DFT results

HSE06 on r²SCAN+rVV10 geometries run on 3-layer stack of GaS in AbbA BccB AbbA stacking, stacking sequence read from the bottom up, capital letters denote anions (remark: not checked against measurements) finished: avg. ESP at layer 2 atoms minus avg. ESP at layer 1 atoms (bottom-up numbering) = -0.2 mV, avg. ESP at layer 3 atoms minus avg. ESP at layer 2 atoms (bottom-up numbering) = 0.2 mV
ωB97X-D3(BJ) run on gaseous AlH(NH2)⁺, singlet, cation of: amidohydridoaluminium finished: Al partial atomic charge (Hirshfeld) = 1.04 e, Hirshfeld charge of the lone H atom attached to the central Al atom = -0.03 e, net Hirshfeld charge on the amido (NH2) group = -0.01 e
transition-state theory on r²SCAN+rVV10 run on a-HfO2 with an OH site density of 6.7 sites/nm², tetrakis(dimethylamido)hafnium adsorbed on a full inhibitor layer of benzenethiol (bound by PhSH + OH* → C6H5S* + H2O; 4.2 per nm²), less one molecule per cell,, 1.19 nm² of surface per supercell (remark: not checked against measurements; one patch of a glass that a learned potential made; with estimated vibrations) finished: kB T² d ln k_des/dT for molecular desorption at 250 °C = 0.77 eV, lg(A/s⁻¹) for desorption of the undissociated molecule, T = 250 °C = 19.1, log10 of the molecular desorption rate constant in s⁻¹ at 150 °C = 9.8, log10 of the molecular desorption rate constant in s⁻¹ at 250 °C = 11.6, log10 of the molecular desorption rate constant in s⁻¹ at 350 °C = 12.8
ωB97M-V//ωB97X-D3(BJ) run on gas-phase silylation Ir(acac)(CO)2 + SiH2Cl2 → Ir(SiHCl2)(CO)2 + Hacac, Hacac: acetylacetone (enol), acac: acetylacetonate (remark: not checked against measurements) finished: singlet TS enthalpy at 298 K with respect to the isolated reactants (step 2 of 2) = 85.2 kJ/mol
HSE06 (partly with r²SCAN force constants) + T-matrix and Boltzmann transport run on wurtzite ZnO (space group P63mc, hexagonal), P incorporated on the O sublattice, q = -1, defect density 1×10²⁰ cm⁻³, without phonon-carrier scattering, orientational average (remark: the same calculation in r2SCAN missed its lab check on dopants that give free carriers; the defect's scattering is probably a little low; the change in the bonds probably reaches beyond the atoms calculated) finished: phonon thermal conductivity kph at 300 K for a Casimir length of 20 nm = 9.20 W/m-K, phonon thermal conductivity kph at 300 K for a Casimir length of 100 nm = 16.6 W/m-K, phonon thermal conductivity kph at 300 K for a Casimir length of 1000 nm = 26.4 W/m-K
transition-state theory on rev-vdW-DF2//r²SCAN+rVV10 run on a-SiO2 with an OH site density of 4.1 sites/nm², HfCl4 adsorbed on a full inhibitor layer of bis(dimethylamino)dimethylsilane (bound by SiMe2(NMe2)2 + H* → SiC4H12N* + C2H7N; 2.1 per nm²), in-plane cell area 1.45 nm², pressure of the gas 10 Pa (remark: not checked against measurements; one patch of a glass that a learned potential made; the slab has a lower form; with estimated vibrations) finished: log10 θeq of the intact molecule at 250 °C, neglecting reactions = -6.7
rev-vdW-DF2 run on individual Au atom on a free-standing 1H-TaS2 membrane with a single-atom Ta vacancy (remark: not checked against measurements; leaving the opening costs more) finished: ΔE‡ for passage through the sheet from the most stable site = 1.45 eV
PBE0-D3(BJ)//ωB97X-D3(BJ) run on gas-phase dissociative electron attachment e⁻ + AsMe2(NHMe) → AsMe(NHMe)⁻ + CH3 (remark: not checked against measurements) finished: minimum energy thermochemically required for the reaction at 0 K = 2.01 eV
rev-vdW-DF2//r²SCAN+rVV10 run on H-terminated Si(100)-(2×1), one H per surface dimer atom, tetrakis(ethylmethylamido)hafnium adsorbed, 1.18 nm² of surface per supercell (remark: not checked against measurements) finished: adsorption energy for molecular (undissociated) adsorption, negative if favourable = -0.76 eV
r²SCAN+rVV10 run on Sc-doped wurtzite GaN with Sc on 25% of cation sites, confined to alternate (0001) planes, Ga36Sc12N48 periodic cell, no epitaxial constraint, relaxed lattice, free of domain walls finished: frozen-ion piezoelectric constant e33 = -0.91 C m⁻², e33 (internal-strain contribution) = 2.10 C m⁻², unrelaxed-ion elastic constant C33 = 383 GPa
DFT (r2SCAN) run on amorphous InGaZnO4 quenched at 3 K/ps, In atom (bonded to 4 O; to 5 O without the defect; 3.79 Å from the defect) at an O vacancy (charge 0; the missing O was bonded to 1 In, 1 Ga and 2 Zn; nearest metals Ga at 1.6 Å, Zn at 1.9 Å, Zn at 2.5 Å, In at 2.5 Å and Ga at 3.5 Å) (remark: not checked against measurements; a learned potential made the glass; with the core hole its sign may differ) finished: initial-state chemical shift of the In 1s binding energy from its mean in the defect-free film = -0.05 eV, change in the atom's initial-state In 1s binding energy on introducing the defect = 0.09 eV
DFT (LDA) run on polar orthorhombic (Pca21) HfO2 with Y on 6.25% of the cation sites and Nb on 6.25% of the cation sites, (001) film at 0% biaxial strain, one quasi-random Hf28Y2Nb2O64 cell (remark: not checked against measurements) finished: cell parameter a = 5.189 angstrom, b-axis lattice constant = 4.989 angstrom, unit-cell edge c = 5.009 angstrom
CCSD(T)//PBE0-D3(BJ) run on gas-phase reaction Ca(Me-amd)2 + H2O → Ca(OH)(Me-amd) + HMe-amd, Me-amd: N,N'-dimethylacetamidinato (remark: not checked against measurements) finished: reaction enthalpy at 298 K = 46.7 kJ/mol
r²SCAN+rVV10 run on free-standing (010) slab of polar orthorhombic (Pca21) Hf0.5Zr0.5O2 with 4 cation layers, polar axis along c, alternating Hf and Zr planes, 2 H2O adsorbed per 27 Å² surface cell on each side (remark: not checked against measurements; sensitive to the arrangement of H; the k-mesh can miss a band edge) finished: mean electron affinity χ of the two faces, referenced to the bulk conduction band minimum = 2.43 eV
r²SCAN ΔSCF on HSE06 geometries run on Si3N4 with an overlayer of SiO2, Si atom (bonded to 3 N at 1.76 to 2.03 Å; 3.7 Å from the defect's centre; 5.4 Å into the amorphous Si3N4 from the interface) at an N vacancy (charge -3; 5.8 Å into the amorphous Si3N4 from the interface) in a stack (remark: atoms' shifts narrowly missed their lab check; one small model of the interface; atoms move off their sites; the frozen core made Si's shifts 12% too large in test molecules) finished: Si 2p core-level shift (CLS) referenced to the same atom in the defect-free cell = -3.46 eV
r²SCAN on r²SCAN+rVV10 geometries run on Mo(110)-(2×1)-O (θ = 1/2, 3-fold hollow sites), C atom (in CH3AlCl; bonded to 3 H and Al) of reacted AlMe2Cl (split into CH3AlCl (on Mo and O) and CH3 (on Mo)), surface coverage 0.89 nm⁻² (remark: other products may be lower) finished: ground-state partial charge on C from Bader analysis = -0.73 e
r²SCAN + transition-state theory with r²SCAN vibrations run on Si vacancy on Si-terminated fluorite NiSi2(111), unreconstructed, termination with the lowest surface energy (remark: this method missed its lab check on pure metals' adatoms; which defect holds an off-stoichiometry is unsure; this ideal face wouldn't be stable in equilibrium) finished: log10 of the surface diffusion coefficient for mass transport times layer thickness, δD_s in cm³/s, at 100 °C for the stoichiometric crystal = -36.2, log10 of the surface diffusion coefficient for mass transport times layer thickness, δD_s in cm³/s, at 300 °C for the stoichiometric crystal = -26.7, log10 of the surface diffusion coefficient for mass transport times layer thickness, δD_s in cm³/s, at 400 °C for the stoichiometric crystal = -24.1
hybrid DFT (HSE06) run on polar orthorhombic (Pca21) Hf0.5Zr0.5O2 with La on 12.5% of the cation sites and W on 6.25% of the cation sites, stress-free, one quasi-random Hf13Zr13La4W2O64 cell, single domain, axis 1 the long one and 3 along the polarization as counted from fluorite (remark: not checked against measurements) finished: elastic constant C11 = 182 GPa, elastic constant C22 = 337 GPa, elastic constant C33 = 324 GPa, elastic constant C23 = 115 GPa, elastic constant C13 = 49 GPa, elastic constant C12 = 87 GPa
optB88-vdW//rev-vdW-DF2 run on bond-breaking step that turns adsorbed CH3CH(CH3)NCCH into adsorbed CH3C(CH3)NCCH plus hydrogen adatom on Co/Si-terminated CoSi(100) (remark: not checked against measurements) finished: reaction energy relative to isolated adsorbed species, without coadsorbate interactions = 0.66 eV
hybrid DFT (HSE06) run on B1 MgO, Zr incorporated on the Mg sublattice, global-minimum configuration found for each charge state (remark: the supercell may bias an open shell's anisotropy; not checked against measurements) finished: Fermi level above EV at which the stable charge state changes between +2 and +1, for a hydrostatic volume change of -1.5% = 4.910 eV, Fermi level above EV at which the stable charge state changes between +2 and +1, for a hydrostatic volume change of +1.5% = 4.938 eV, ε(+2/+1) − E_VBM at -2% (001) biaxial strain, lowest-energy orientation = 4.832 eV, ε(+2/+1) − E_VBM at +2% (001) biaxial strain, lowest-energy orientation = 4.872 eV, ε(+2/+1) − E_VBM for the lowest-energy orientation under [110] uniaxial stress at -1% strain = 4.878 eV, ε(+2/+1) − E_VBM for the lowest-energy orientation under [110] uniaxial stress at +1% strain = 4.867 eV
ωB97M-V//ωB97X-D3(BJ) run on gas-phase dissociation Sr(allyl)⁺ → Sr + allyl⁺ (remark: not checked against measurements) finished: E_diss at 0 K = 4.59 eV
hybrid DFT (HSE06) run on alpha-Si3N4, H incorporated on the N sublattice, Wyckoff site 2a, coordination number 3 with Si ligands, mean distance 1.73 Å, each chemical potential equal to the energy per atom of the pure element (remark: not checked against measurements) finished: defect formation energy at mid-gap = 5.14 eV, energetically most favorable charge state, Fermi level halfway between VBM and CBM = 0.00 e, formation energy at the VBM for charge state +2 = 1.86 eV, formation energy at the VBM for charge state 0 = 5.14 eV, formation energy at the VBM for charge state -2 = 13.56 eV, formation energy at the VBM for charge state -4 = 25.06 eV
HSE06 on r²SCAN geometries run on amorphous 1:3:6 indium-gallium-zinc oxide, Zn atom (neighbours O at 1.92, 1.96 and 1.96 Å; nearest metal Zn at 3.02 Å; 1.78 Å from the defect) at an O vacancy (charge +1; the missing O was bonded to 1 Ga and 3 Zn; nearest metals Zn at 1.8 Å, Ga at 1.8 Å, Zn at 2.4 Å, Zn at 2.7 Å and Zn at 3.3 Å) (remark: not checked against measurements; a learned potential made the glass; the isotropic part lacks core polarization; this form is never the stable one in HSE06) finished: isotropic ⁶⁷Zn hyperfine coupling constant = 86.4 MHz, principal ⁶⁷Zn HFCC (smallest in magnitude) = 78.6 MHz, ⁶⁷Zn HFC tensor principal value of intermediate magnitude = 81.5 MHz, largest-magnitude ⁶⁷Zn A-tensor principal component = 99.2 MHz
transition-state theory on optB88-vdW//r²SCAN+rVV10 run on bare W(110) surface, MoOF4 adsorbed on a full inhibitor layer of acetylacetone (enol) (bound by Hacac → C5H7O2* + ½ H2; 2.7 per nm²), in-plane cell area 1.48 nm², pressure of the gas 10 Pa (remark: not checked against measurements; the adsorbed precursor is ionized, so this holds only at about one per cell; with estimated vibrations) finished: log10 θeq of the intact molecule at 400 °C, neglecting reactions = -4.3